{"compound": "ordered In0.75Ga0.25P0.25As0.5Sb0.25", "space_group": "Pm", "method": "MACE-MPA-0 (machine-learned potential)", "compression modulus [GPa]": 53}
{"compound": "SnSi2Ge3", "space_group": "P3m1", "method": "PET-MAD-S 1.6 (machine-learned potential)", "compression modulus [GPa]": 67}
{"compound": "Sc2VN3", "space_group": "P-3m1", "method": "DFT (LDA)", "compression modulus [GPa]": 275}
{"compound": "Mg8LaPr3", "space_group": "P-4m2", "method": "PET-OMat-S (machine-learned potential)", "compression modulus [GPa]": 36}
{"compound": "GaBP2", "space_group": "R3m", "method": "DFT-PBEsol", "compression modulus [GPa]": 112}
{"compound": "Zr2O2TeS", "space_group": "P21", "method": "DFT-PBE", "compression modulus [GPa]": 113}
{"compound": "NbMoN2", "space_group": "Pmm2", "method": "PET-OMAD-S (machine-learned potential)", "compression modulus [GPa]": 314}
{"compound": "Zr3SnC4", "space_group": "P-43m", "method": "PET-OMAD-S (machine-learned potential)", "compression modulus [GPa]": 143}
{"compound": "ordered CsSn0.5Ge0.5Br1.5Cl1.5", "space_group": "Pmmm", "method": "PET-OMat-S (machine-learned potential)", "compression modulus [GPa]": 23}
{"compound": "ordered Sn0.5Ge0.5Se0.5Te0.5", "space_group": "R3m", "method": "PET-MAD-S 1.6 (machine-learned potential)", "compression modulus [GPa]": 27}
{"compound": "In5P2As3", "space_group": "R3m", "method": "PET-MAD-S 1.6 (machine-learned potential)", "compression modulus [GPa]": 59}
{"compound": "Lu2Co5RuB4", "space_group": "Cmmm", "method": "MACE-MPA-0 (machine-learned potential)", "compression modulus [GPa]": 192}
{"compound": "ordered In0.5Ga0.5N", "space_group": "P-4m2", "method": "PBEsol+D3(BJ)", "compression modulus [GPa]": 172}
{"compound": "VNiSi", "space_group": "F-43m", "method": "MACE-MPA-0 (machine-learned potential)", "compression modulus [GPa]": 168}
{"compound": "Pd3PtS4", "space_group": "Fmmm", "method": "DFT-PBEsol", "compression modulus [GPa]": 122}
{"compound": "ordered Mg0.2Zn0.8S", "space_group": "Imm2", "method": "DFT-PBEsol", "compression modulus [GPa]": 74}
{"compound": "Ti5Ni2PdSi8", "space_group": "Pm", "method": "MACE-MPA-0 (machine-learned potential)", "compression modulus [GPa]": 123}
{"compound": "MgCdZn2O4", "space_group": "Cm", "method": "DFT-PBE", "compression modulus [GPa]": 113}
{"compound": "CuAu-I Ga0.5Al0.5As", "method": "DFT-r2SCAN", "compression modulus [GPa]": 74}
{"compound": "HgZnSnSe4", "space_group": "I-4", "method": "PET-OMAD-S (machine-learned potential)", "compression modulus [GPa]": 29}
{"compound": "W4Al4BiSb3", "space_group": "Imm2", "method": "PET-OMat-S (machine-learned potential)", "compression modulus [GPa]": 145}
{"compound": "InGaAlAs3", "space_group": "P3m1", "method": "DFT-PBEsol", "compression modulus [GPa]": 65}
{"compound": "Sc2SeTe2", "space_group": "P-6m2", "method": "DFT-PBE", "compression modulus [GPa]": 49}
{"compound": "ordered Ge2Sn0.5Si0.5N4", "space_group": "R3m", "method": "DFT-PBE", "compression modulus [GPa]": 211}